Computed values

Formula & Symmetry & Case & Functional & Result \\
\hline
tetragonal Al$_{2}$InN$_{3}$ & I$\bar{4}$m2, #119 & -0.5% equibiaxial strain in (001) & revPBE0 & calculated lowest direct band-gap energy E$_{dir}$ 3.683 eV \\
rhombohedral PbVO$_{2}$ & R$\bar{3}$m, #166 & +3% strain applied along the [1$\bar{1}$00] axis & MS-B86bl & net magnetization 0.5 Bohr magnetons per atom \\
TiRu4Al3 & I4/mmm & - & MACE-MPA-0 (machine-learned potential) & volume 14 Å3/atom \\
MgTiRhGa & F-43m & - & GGA-PBEsol & lowest zone-center optical phonon frequency (negative if imaginary) 168.4 cm^-1; mean clamped-ion dielectric constant 23.42; mean κ$_{lat}$ (T = 300 K) 9.172 W/mK; directionally averaged lattice thermal conductivity at room temperature without isotope scattering 9.270 W/mK; mean long-wavelength refractive index 4.839; birefringence n$_{∥}$ − n$_{⊥}$ relative to the optic axis 0.000 \\
tetragonal Al$_{2}$PAs & P$\bar{4}$m2, #115 & - & GGA-PBEsol & volume 22 Å3/atom \\
ZnTiN2 & I-42d & on the lattice of ZnHfN2 & HSE06 & calculated energy band gap 2.6 eV \\
C11b PdTi$_{2}$ & - & - & GGA-PBEsol & resistivity ρ at 300 K 15 μΩ cm \\
hexagonal PdSrSb & P$\bar{6}$m2, #187 & - & GGA-PBEsol & volume 26 Å3/atom \\